Simulation summary

| compound | method | r(W–O) for the bond formed in the first product [Å] | MBO(W–O) for the new bond in the first product | net atomic charge of W in the first product by Hirshfeld partitioning [e] | internuclear distance R(H–H) of the bond created in the second product [Å] | second-product Mayer bond order for the new H-H bond |
|---|---|---|---|---|---|---|
| gas-phase protolysis WH2Cp2 + CH3CH2OH → WH(CH3CH2O)Cp2 + H2 | ωB97X-D3(BJ) | 2.03 | 0.85 | 0.33 | 0.76 | 1.00 |